Computed values

When the silicon(111)/Er3Si5 interface, with segregated B is calculated with r²SCAN, the interface energy is 0.51 J/m².
We ran r²SCAN on the In2AsP(001)/YIr interface and found that its interface energy is -0.38 J/m².
We ran r²SCAN on NbC on In2AsP(110) and found that its interface energy is 0.71 J/m².
We ran r²SCAN on TiAl on N-terminated diamond(110) and found that its interface energy is 3.56 J/m².
When LaNi3 on CdZnTe2(001) is calculated with r²SCAN, the interface energy is -0.94 J/m².
When Sc2Pt on N-terminated diamond(001) is calculated with r²SCAN, the interface energy is 1.09 J/m².
When the aluminum phosphide (001)/ZrNi interface is calculated with r²SCAN, the interface energy is -0.33 J/m².
When IrTe2 on GaSb(001) is calculated with r²SCAN, the interface energy is 0.64 J/m².
When LaSi on Si(001), with segregated In is calculated with r²SCAN, the interface energy is 0.51 J/m².
When Ti2Cu3 on GaAs(110) is calculated with r²SCAN, the interface energy is 0.18 J/m².
When the O-terminated diamond(100)/Sc3Si5 interface is calculated with r²SCAN, the interface energy is -3.37 J/m².
We ran r²SCAN on the indium arsenide (100)/niobium monoxide interface and found that its interface energy is 0.13 J/m².
When the Ga2AsSb(110)/tin interface is calculated with r²SCAN, the interface energy is 0.37 J/m².
We ran r²SCAN on the gallium nitride (10-10)/ZrOs interface and found that its interface energy is 1.03 J/m².
We ran r²SCAN on the silicon(111)/La5Si3 interface, with segregated Er and found that its interface energy is -0.24 J/m².
When CoSi2 on Si(111), with segregated Ge is calculated with r²SCAN, the interface energy is 0.64 J/m².
When TaGe2 on InGaP2(001) is calculated with r²SCAN, the interface energy is 0.95 J/m².
When Sc2Pt on Ge(001) is calculated with r²SCAN, the interface energy is -0.29 J/m².
When the 6H-SiC(000-1)/rhodium monoarsenide interface is calculated with r²SCAN, the interface energy is 1.09 J/m².
We ran r²SCAN on the In2AsP(001)/copper interface and found that its interface energy is 0.95 J/m².
We ran r²SCAN on the silicon(110)/Nb5Te4 interface and found that its interface energy is 0.78 J/m².
We ran r²SCAN on the aluminum nitride (0001)/NbCr2 interface and found that its interface energy is 2.67 J/m².
We ran r²SCAN on the silicon(100)/pentaniobium trisilicide interface, with segregated In and found that its interface energy is 1.54 J/m².
We ran r²SCAN on the AlGaAs2(001)/PdGa5 interface and found that its interface energy is 0.72 J/m².
We ran r²SCAN on the c-BN(001)/indium bismuthide interface and found that its interface energy is 4.71 J/m².
When the β-Ga2O3(100)/titanium monoantimonide interface is calculated with r²SCAN, the interface energy is -1.48 J/m².
When the zinc oxide (0001)/PtIn2 interface is calculated with r²SCAN, the interface energy is 1.23 J/m².
When the gallium nitride (000-1)/Y5Ge3 interface is calculated with r²SCAN, the interface energy is 0.60 J/m².
When the indium arsenide (100)/NbRh interface is calculated with r²SCAN, the interface energy is 0.64 J/m².
We ran r²SCAN on the germanium(100)/gallium interface and found that its interface energy is 0.73 J/m².
When ZrZn on BeTe(110) is calculated with r²SCAN, the interface energy is 0.20 J/m².
When AuAl2 on Ge(001) is calculated with r²SCAN, the interface energy is 0.95 J/m².